RuCo7Ni4 in P3m1 by LDA → density of states within about 0.4 eV of the Fermi level 1.169 states/eV per atom, spin polarisation near the Fermi level -40.87 %, largest spin moment on one atom 1.667 μB
cobalt monosilicide in #14, (100) face, film thickness 7.6 Å by PBEsol → density of states within about 0.2 eV of the Fermi level 0.500 states/eV per atom
In2GaP2As in #164 by AM05 → density of states within about 0.2 eV of the Fermi level 0.482 states/eV per atom
Fe4NiGa2 intermetallic in #166, V_Ga[0], vs. pure elements, 28 atoms/cell by r²SCAN → formation energy 2.3 eV
H-phase Ti2AlN by r²SCAN → density of states within about 0.2 eV of the Fermi level 0.452 states/eV per atom
SrCa2Au intermetallic in #99, (110) face, film thickness 10.6 Å by r²SCAN → work function 2.7 eV
Ti2Au intermetallic in #139, (001) face, film thickness 16.7 Å by r²SCAN+rVV10 → work function 4.3 eV
Rh3Bi2S2 in I213, Se substituting for S, 1 in 8 by MS-PBEl → density of states within about 0.4 eV of the Fermi level 0.485 states/eV per atom
Co2HfSi2 (cobalt hafnium silicide) in #139 by BEEF-vdW → density of states within about 0.4 eV of the Fermi level 0.569 states/eV per atom
Cu7In6 intermetallic in #166, (10-11) face, film thickness 13.3 Å by r²SCAN → surface energy 0.7 J/m2
Mg2CdHgSe4 (magnesium cadmium mercury selenide) in #8, (010) face, film thickness 10.7 Å by LDA → electron affinity 4.6 eV
monoclinic zirconium(IV) oxide, Ge_O (3-fold site), 1/16 substitution by HSE06 → substitution energy 9.9 eV
Ba3NiRu2Ir3Sb6 in #22 by PET-OMat-S (machine-learned potential) → formation energy -0.4 eV/atom
Ti4GaN2 (titanium gallium nitride) in #63, Ge_Ga, 1/6 substitution by PBEsol → density of states within about 0.4 eV of the Fermi level 0.462 states/eV per atom
PtPd5 intermetallic in #187, (11-20) face, film thickness 8.2 Å by HSE06 (remark: doubtful: it includes the strain energy of another functional's geometry) → surface energy 1.6 J/m2
LaYCu2S2Te2 in #7 by PET-MAD-S 1.6+D3(BJ) (machine-learned potential) → formation energy -1.5 eV/atom